{"formula": "Al3 La6 Ni4 Ru1 Sn1", "sg": "P6̄m2", "case": "neutral Ru-on-Al antisite defect (RuAl), 30-atom simulation cell", "xc": "PBEsol+DMFT", "maximum PM-phase persistent d-shell moment [μB]": 0.158, "maximum instantaneous local moment of a d shell [μB]": 1.524}
{"formula": "ZrNbMn4", "sg": "P-3m1", "case": "(10-10) surface, 8.3 Å film", "xc": "PBEsol+DMFT", "maximum PM-phase persistent d-shell moment [μB]": 3.693, "maximum instantaneous local moment of a d shell [μB]": 3.812}